Calculated properties

HSE06 predicts that Mg12 S22 Se1 (#143) has a magnetization M of 0.0 μB/atom.
r2SCAN gives SrMg3GeN4 (P42/m) a magnetization M of 0.0 μB/atom.